Computed values

clean W(110), surface W atom (bonded to 10 W, and to Cl of the adsorbate; level with the adsorbate-free surface's top heavy atom; one of 5 alike) beside reacted Si2Cl6 (split into ClSi (on W), Cl2Si (on W) and 3 × Cl (on W)), 0.88 nm⁻² coverage
functional: RPBE ΔSCF on r²SCAN+rVV10 geometries
remark: its lab check passed, but had no case like this; other products may be lower
Fermi-referenced W 4f7/2 XPS binding energy calibrated to a single measured peak: 31.22 eV
W 4f7/2 chemical shift referenced to the substrate's own W 4f7/2 line: -0.17 eV